First-principles data

InGa2Al3N6 (space group P31m) / r²SCAN / lattice constant a 5.545 Å / lattice constant c 5.188 Å